Simulation summary

At the HSE06 level, yttrium at the germanium position in rutile GeO$_{2}$ (P4$_{2}$/mnm, tetragonal) (charge 0, spin 1/2, about Cs symmetry, nucleus: Ge with 6 O at 1.87 to 1.92 Å, 3.22 Å from the atom with the most spin) shows an e²qQ/h of ⁷³Ge of 19.2 MHz, a η$_{Q}$ of 0.87, a Voronoi spin population of the atom of -0.001 electrons and a p-orbital spin population in the atom's PAW sphere of -0.001 electrons.